First-principles data

hexagonal SiC (P6₃mc), interstitial Na at the quadruple Shockley stacking fault (4,4) on (0001), 4H polytype, Zhdanov notation read toward the Si face, charge state +1, relative to its most stable bulk site on the lower-energy side of the polar fault by HSE06 on r2SCAN geometries (VASP) (remark: not checked against measurements; uncertain by about 0.01 eV from the potential step across the fault) -> segregation energy at a site with 3 carbon and 3 silicon neighbours, 0.0 Å from the fault centre 0.126 eV